Simulation summary

At the PBEsol level, Co₁₀SiGe (No. 12) (remark: doubtful: it relaxed to a cell whose proportions differ from the given one's by over 8%) shows an E_mix (ref. Co₅Ge and Co₅Si, both Cmmm) of 2.509 meV per atom, a ν_VRH of 0.312, a longitudinal sound velocity vl (polycrystalline) of 6.235 km s⁻¹, a speed of sound (shear waves, polycrystal) of 3.259 km s⁻¹ and a Debye temperature from elastic constants of 495.4 K.